Computed values

1. SrCaS2O8 [R-3]: PBEsol+D3(BJ) formation energy -2.40 eV per atom